crystal, case, theory, remark, net Ru growth per cycle (100 °C) [atoms/nm²], net Ru growth per cycle (200 °C) [atoms/nm²], net Ru growth per cycle (300 °C) [atoms/nm²], net Ru growth per cycle (400 °C) [atoms/nm²]
thermally driven atomic layer deposition of ruthenium on its own (0001) surface with HCOOH dosed after Ru(cod)(CO)3, "doses: 10 Pa for 2 s then 100 Pa for 10 s, with 5 s purges, cod: 1,5-cyclooctadiene", a mean-field microkinetic model on RPBE//rev-vdW-DF2 (worse than guessing on published processes), "this model missed its lab check; the model has no sink for the precursor's carbon, so any that stays limits growth; no growth of Ru, with solid C favoured; that may be false, as this functional puts deposition too far uphill", 0.00, 0.00, 0.00, 0.00